rock salt Zn0.67Mg0.33O with S on 4.17% of the anion sites, stress-free, one quasi-random Zn32Mg16O46S2 cell by DFT (LDA) (remark: not checked against measurements) => lattice constant a 4.235 Å
CCHCHCCHC on the mixed aluminum/ruthenium-terminated RuAl (110) surface by rev-vdW-DF2 => shortest bond from adsorbate C to surface Ru 1.89 Å, shortest bond from adsorbate C to surface Al 1.97 Å, longest C-C bond length within the adsorbate 1.47 Å, longest C-H bond length within the adsorbate 1.10 Å
an N dangling bond (backed by three Ga) with added F near the interface of SiO2 on the polar faces of Al0.25Ga0.75N, 1.1 Å into the Al0.25Ga0.75N from interface 2, the N face, (000-1), of Al0.25Ga0.75N against SiO2 by DFT-r2SCAN (remark: one site in one model; a lower structure may be missing; the passivant doesn't stay bonded at the defect; the defect moves or rebonds away from this site; a nearby site is lower; a lower state of another sort isn't counted; the same calculation in HSE06 missed its lab check) => transition level above valence band of Al0.25Ga0.75N (0/-1) 0.70 eV
corundum (aluminium oxide), silicon-oxygen pair (Si_Al–O_i), charge -1, C1 symmetry, local vibrational mode: the 2nd highest of 2, mostly of atoms other than the defect's Si and O by DFT-r2SCAN => share of the mode's kinetic energy (on a nearby O) 0.47, share of the mode's kinetic energy (on an O 2.16 Å from the defect's O) 0.20, share of the mode's kinetic energy (on an O 1.70 Å from the defect's Si) 0.13, share of the mode's kinetic energy (on the defect's Si) 0.03
dissociation of cyclic CH(SiCl3)CHCHCHCH* into (Cp)* + SiCl3* on Si-terminated Mo5Si3(110) by rev-vdW-DF2 (remark: this method missed its lab check) => activation barrier from the adsorbed reactant 1.83 eV, energy of the transition state relative to the gas-phase reactant 0.14 eV
ZrN (Fm-3m), in uniaxial strain normal to (111), lateral lattice held by DFT-PBEsol (remark: past the first instability in r2SCAN) => true tensile stress (at 18% tensile strain) 55.9 GPa, true tensile stress (at 21% tensile strain) 61.9 GPa, true tensile stress (at 24% tensile strain) 67.1 GPa, true tensile stress (at 27% tensile strain) 71.6 GPa, true tensile stress (at 30% tensile strain) 75.5 GPa, true tensile stress (at 33% tensile strain) 78.7 GPa
cubic yttrium(III) oxide, silicon-silicon pair (Si_Y–Si_Y), charge +1, spin 1/2, on the Y site with 6 O at a mean 2.28 Å and the Y site with 6 O at a mean 2.28 Å, about C1 symmetry, nucleus: O with 1 Si at 1.66 Å and 3 Y at 2.56 to 2.81 Å, 2.56 Å from the atom with the most spin by DFT-HSE06 (remark: this charge is never the stable one) => principal ¹⁷O hyperfine value (smallest in size) -29.7 MHz, principal ¹⁷O hyperfine value (middle in size) -30.2 MHz, principal ¹⁷O hyperfine value (largest in size) -34.2 MHz, core-polarization part of the isotropic ¹⁷O hyperfine coupling 0.27 MHz
CuAu-ordered GaAlAs$_2$ (P-4m2, No. 115), Br-on-As substitution, chemically ordered alloy by DD-RSH-CAM => distance from the Br atom to its nearest neighbour, Al (charge -2) 2.38 Å, displacement of the Br atom from the lattice site (charge -2) 1.00 Å
bond scission step c-[CH2CH2CH2CH2CH2]* → c-[CH2CH2CH2CH2CH]* + H* on the Sc/Si termination of ScSi(010) (lattice constants c < a < b) by harmonic transition-state theory on rev-vdW-DF2 (remark: this method missed its lab check on barriers) => log10 of the forward rate constant in s⁻¹ (200 °C) 3.6, log10 of the forward rate constant in s⁻¹ (300 °C) 5.2, log10 of the forward rate constant in s⁻¹ (400 °C) 6.4, log10 of the backward rate constant in s⁻¹ (300 °C, per site at unit coverages) 3.3, log10 of the reaction probability per collision from the gas (300 °C) -7.0
fully OH-passivated Si(111) (one group on each first-layer atom), band of the Si-O stretch of OH bonded to Si (5 modes per cell) at the reacting site before the step O-H* + SiMe3(NMe2) → O-SiMe3* + HNMe2, 1.2 nm² cell by r2SCAN+rVV10 (remark: an idealized termination) => mean length of the stretching bonds 1.672 Å, Cartesian force constant between the bond's two atoms (along the bond) 22.8 eV/Å²
bare bixbyite In2O3(111), O atom (bonded to C, and to In of the surface; accepting an H bond from O) of intact adsorbed hexafluoroacetylacetone (enol), coverage 0.56 per nm² by r2SCAN ΔSCF on r2SCAN+rVV10 geometries (remark: its lab check passed, but had no case like this) => core-level O 1s binding energy (from the vacuum level of the adsorbate-free surface, calibrated to one measured line) 536.74 eV, core-level O 1s binding-energy shift (relative to the substrate's own line) 1.80 eV, initial-state part of the O 1s shift (relative to the substrate's own line) 0.60 eV, final-state (screening) part of the O 1s shift (relative to the substrate's own line) 1.20 eV
monoclinic HfO2(-111) hydroxylated to 2.3 terminal OH/nm² and 2.3 bridging OH/nm², reaction O-AlEt2* + H2O → O-AlEt(OH)* + C2H6 (co-reactant's ligand exchange; following O-H* + AlEt3 → O-AlEt2* + C2H6; the grafted Al is bonded to one O and one OH of the surface), 1.31 nm² cell by HSE06-D3(BJ)//r2SCAN+rVV10 (remark: not checked against measurements) => adsorption energy before reaction (negative if bound) -1.34 eV, reaction energy (from the separated reactants to the separated products) -2.07 eV, reaction energy (from the separated reactants to the separated products, at the best site found) -2.14 eV, reaction energy (from the separated reactants to the adsorbed products, before desorption) -2.49 eV, desorption energy of the gaseous product 0.42 eV